With r2SCAN, we obtain for Li3PuSe3 (space group R-3) an average Bader charge of Li of 0.88 e, an average Bader charge of Pu of 1.74 e and an average Bader charge of Se of -1.46 e. Calculations on Cs2Ce2PuSe6 (space group C2/m) with r2SCAN+rVV10 yield an average Bader charge of Cs of 0.80 e, an average Bader charge of Ce of 1.86 e, an average Bader charge of Pu of 1.77 e and an average Bader charge of Se of -1.18 e.